First-principles data

- unsupported (010) nanosheet comprising 5 cationic layers of orthorhombic Pbcn-Hf₀.₅Zr₀.₅O₂, Miller indices referred to a 4.9 × 5.7 × 5.2 Å cell, alternating Hf and Zr planes, clean surface: r2SCAN+rVV10 (remark: not checked against measurements) effective coordination number CN_eff for cation plane 1, starting from the termination with the higher vacuum level 4.7, effective coordination number CN_eff for cation plane 2, starting from the termination with the higher vacuum level 5.7, effective coordination number CN_eff for cation plane 3, starting from the termination with the higher vacuum level 5.8, effective coordination number CN_eff for cation plane 4, starting from the termination with the higher vacuum level 5.7, effective coordination number CN_eff for cation plane 5, starting from the termination with the higher vacuum level 4.8
- a free-standing (011) film of 8 cation layers cut from monoclinic (P21/c) HfO2, in-plane lattice relaxed, with areas as cut, bare: r2SCAN+rVV10 (remark: not checked against measurements) mean effective coordination number CN_eff for cation plane 1 from the top surface and its counterpart from the bottom surface 5.3, mean effective coordination number CN_eff for cation plane 2 from the top surface and its counterpart from the bottom surface 6.4, mean effective coordination number CN_eff for cation plane 3 from the top surface and its counterpart from the bottom surface 6.8, mean effective coordination number CN_eff for cation plane 4 from the top surface and its counterpart from the bottom surface 6.8